With PBEsol+DMFT, we obtain for Zr4RuAu (P4/mmm) a max. long-lived d moment (PM state) of 0.066 Bohr magnetons, a largest instantaneous d-shell magnetic moment of 1.471 Bohr magnetons and a quasiparticle mass renormalization of 1.026.
Calculations on Au5CoNi2 (I4/mmm) with PBEsol+DMFT yield a max. long-lived d moment (PM state) of 1.801 Bohr magnetons and a largest instantaneous d-shell magnetic moment of 1.925 Bohr magnetons.
With PBEsol+DMFT, we obtain for AuNi2InSn4 (P-3m1) (-1% biaxial strain in the (11-20) plane) a max. long-lived d moment (PM state) of 0.035 Bohr magnetons, a largest instantaneous d-shell magnetic moment of 0.942 Bohr magnetons and a quasiparticle mass renormalization of 1.089.
Calculations on Co8Ni (I4/mmm) with PBEsol+DMFT yield a max. long-lived d moment (PM state) of 0.837 Bohr magnetons, a largest instantaneous d-shell magnetic moment of 1.640 Bohr magnetons and a quasiparticle mass renormalization of 2.394.
With PBEsol+DMFT, we obtain for La2NiPtGa4Al8 (I4/mmm) a max. long-lived d moment (PM state) of 0.012 Bohr magnetons, a largest instantaneous d-shell magnetic moment of 0.941 Bohr magnetons and a quasiparticle mass renormalization of 1.006.
Calculations on FePtZnCu (I-4m2) with PBEsol+DMFT yield a max. long-lived d moment (PM state) of 2.401 Bohr magnetons and a largest instantaneous d-shell magnetic moment of 2.621 Bohr magnetons.
With PBEsol+DMFT, we obtain for Cu3Au-type PtNi3 (ε_biax = -1% in the (111) plane) a max. long-lived d moment (PM state) of 0.295 Bohr magnetons, a largest instantaneous d-shell magnetic moment of 1.050 Bohr magnetons and a quasiparticle mass renormalization of 1.898.
With PBEsol+DMFT, we obtain for InMgTiCl6 (P312) (using the InCdTiCl6 cell parameters) a max. long-lived d moment (PM state) of 0.999 Bohr magnetons and a largest instantaneous d-shell magnetic moment of 1.386 Bohr magnetons.
Calculations on SrMnGe (P4/nmm) with PBEsol+DMFT yield a max. long-lived d moment (PM state) of 2.574 Bohr magnetons and a largest instantaneous d-shell magnetic moment of 3.009 Bohr magnetons.
With PBEsol+DMFT, we obtain for Cr2TiTe2Se2 (Cm) (-1.5% uniaxial strain along [100]) a max. long-lived d moment (PM state) of 3.676 Bohr magnetons and a largest instantaneous d-shell magnetic moment of 3.855 Bohr magnetons.
With PBEsol+DMFT, we obtain for WPt2Co (Cmcm) (at 4 gigapascals) a max. long-lived d moment (PM state) of 0.379 Bohr magnetons, a largest instantaneous d-shell magnetic moment of 1.494 Bohr magnetons and a quasiparticle mass renormalization of 1.345.
With PBEsol+DMFT, we obtain for SbNiCl6 (R-3) (at 3 gigapascals) a max. long-lived d moment (PM state) of 1.734 Bohr magnetons and a largest instantaneous d-shell magnetic moment of 1.839 Bohr magnetons.
Calculations on CuCoSnSe4 (Imma) (+3% biaxial strain in the (001) plane) with PBEsol+DMFT yield a max. long-lived d moment (PM state) of 0.154 Bohr magnetons and a largest instantaneous d-shell magnetic moment of 1.349 Bohr magnetons.
With PBEsol+DMFT, we obtain for PdSiS4 (P2/m) a max. long-lived d moment (PM state) of 0.000 Bohr magnetons and a largest instantaneous d-shell magnetic moment of 0.988 Bohr magnetons.
Calculations on Sc2NbMo3 (R-3m) with PBEsol+DMFT yield a max. long-lived d moment (PM state) of 0.132 Bohr magnetons, a largest instantaneous d-shell magnetic moment of 1.782 Bohr magnetons and a quasiparticle mass renormalization of 1.072.
With PBEsol+DMFT, we obtain for TaMoCo3Cu (R3m) (remark: doubtful: the result may owe much to the strain of another method's geometry) a max. long-lived d moment (PM state) of 0.523 Bohr magnetons and a quasiparticle mass renormalization of 1.639.